Computed values

crystal, system, method, remark, result
alpha-quartz silica, "fluorine at the oxygen position complexed with fluorine at the oxygen position, charge 0, C1 symmetry", PBEsol at r²SCAN's lattice, the structure may be metastable in r2SCAN, bond length F-Si (the shortest at the defect) 1.584 Å; bond length F-Si (the 2nd shortest at the defect) 1.608 Å
low-density amorphous structure of InGaZnO₄ at 5.24 grams per cubic centimetre, "O atom (neighbours Ga at 1.83 Å (which has 4 O), Ga at 1.83 Å (4 O), Zn at 2.03 Å (4 O)), defect-free, quenched sample 4, 1 eV broadening, energy scale calibrated to ZnO's measured peak", r²SCAN with half a core hole, not checked against measurements; a learned potential made the glass, peak cross-section of the O K-edge absorption (1st of 2 peaks) 1.20 Mb; peak cross-section of the O K-edge absorption (2nd of 2 peaks) 1.04 Mb